Computed values

r²SCAN+rVV10 predicts that Nb2W3S2 (I4/mmm, no. 139) has a formation energy of -0.50 eV/atom.
DFT (PBE) predicts that Ta(BO3)(TeO3) (P3) has a formation energy of -2.09 eV/atom.
r²SCAN+rVV10 gives silicon diphosphide (R3, no. 146) a formation energy of 0.00 eV/atom.
r2SCAN meta-GGA predicts that Mn3IrH (P63/mmc) has a formation energy of -0.27 eV/atom.
r²SCAN+rVV10 gives caesium tetraiodocadmate (P4/nbm, no. 125) a formation energy of -1.31 eV/atom.
r2SCAN meta-GGA predicts that Hf4CdIn2 (Cmmm) has a formation energy of -0.16 eV/atom.
r2SCAN meta-GGA predicts that NaY(CO3)2 (P2) has a formation energy of -2.23 eV/atom.
r2SCAN meta-GGA predicts that BeAlF5 (P4/n, no. 85) has a formation energy of -3.69 eV/atom.
r²SCAN+rVV10 predicts that Rb2TcI6 (P21/c, no. 14) has a formation energy of -0.93 eV/atom.
r2SCAN meta-GGA gives Mg6WMoO12 (R-3, no. 148) a formation energy of -2.69 eV/atom.
r²SCAN+U gives RaNiMn2O6 (Cm) a formation energy of -2.07 eV/atom.
r²SCAN+D4 gives BiSbS2Cl2 (Pmc21, no. 26) a formation energy of -0.72 eV/atom.
r²SCAN+rVV10 gives Rb2AgIrBr6 (P-3m1, no. 164) a formation energy of -1.04 eV/atom.
DFT (PBE) gives Li5Ta4Ir9Al2 (R3m) a formation energy of -0.60 eV/atom.
r2SCAN meta-GGA gives WN (Pm-3m) a formation energy of -0.48 eV/atom. When WN (δ, WC-type, P-6m2) is measured, the formation enthalpy is -24.5 kJ/mol (298 K).
r²SCAN+U predicts that MnFe2V3O12 (Cc, no. 9) has a formation energy of -2.06 eV/atom.
r²SCAN+rVV10 gives Cs2AgRhCl6 (P-3m1, no. 164) a formation energy of -1.50 eV/atom.
r2SCAN meta-GGA predicts that Li3MnRhO5 (C2/m, no. 12) has a formation energy of -1.90 eV/atom.
r²SCAN+U predicts that Cs4NiO2Br3 (P-1, no. 2) has a formation energy of -1.66 eV/atom.
DFT (PBE) predicts that HfFeH8 (I-4m2, no. 119) has a formation energy of -0.08 eV/atom.
DFT (PBE) predicts that LiMgPdH6 (F-43m, no. 216) has a formation energy of -0.11 eV/atom.
r2SCAN meta-GGA gives TlCdCl3 (Pm-3m) a formation energy of -1.29 eV/atom.
r2SCAN meta-GGA gives GdPaPt2 (P21/m) a formation energy of -1.15 eV/atom.
r2SCAN meta-GGA predicts that Pt4TeSe3 (P-42m, no. 111) has a formation energy of -0.34 eV/atom.